{"compound": "BiCu2Sc2", "space_group": "P4/mbm", "method": "HISS", "calculated Eg [eV]": 0.0}
{"compound": "Cd3S2Te", "space_group": "P6_3mc", "system": "Cd_{Te}^0 defect, simulation box of 48 atoms", "method": "DFT-r2SCAN", "remark": "doubtful", "total magnetic moment per cell [Bohr magnetons]": 0.222, "max. atomic spin moment ms [Bohr magnetons]": 0.025}
{"compound": "Al4In4P5Sb3", "space_group": "Pm", "system": "V_{Al}^0 defect (site 1 of 4), 64-atom supercell, elemental reference states", "method": "DFT-HSE06", "remark": "doubtful: it includes the strain energy of another functional's geometry", "formation energy E_f [eV]": 3.7}
{"compound": "AlGa3In4Sb8", "space_group": "Pm", "system": "V_{Sb}^0 defect (site 2 of 8), 32-atom supercell, elemental reference states", "method": "DFT-HSE06", "remark": "doubtful: it includes the strain energy of another functional's geometry", "formation energy E_f [eV]": 2.7}
{"compound": "AuHf2Pt", "space_group": "P2_1/m", "method": "DFT-HSE06", "density of electronic states g(E) within roughly 0.2 eV on either side of the Fermi level [states/eV per atom]": 0.441}
{"compound": "Al3GaN2P2", "space_group": "P3m1", "method": "r²SCAN+rVV10", "volume [Å³/atom]": 15}
{"compound": "FeO2Pt", "space_group": "R-3m", "method": "WC", "calculated Eg [eV]": 0.0}
{"compound": "TaCoAl5", "space_group": "P4/mmm", "method": "TM", "density of electronic states g(E) within roughly 0.4 eV on either side of the Fermi level [states/eV per atom]": 0.478}